Calculated properties

With PET-MAD-S 1.6 (machine-learned potential), we obtain for ZnNbF6 (space group Fm-3m) a bulk modulus of 88 GPa. With DFT-r2SCAN, we obtain for PtCoPb2O6 (space group R-3) a density of 10.41 g/cm³, a mean distance to the nearest neighbour of 2.080 Å, a lattice constant a of 5.621 Å, a lattice constant c of 13.37 Å and a mean distance from the Co site to its 6 nearest neighbours of 2.030 Å.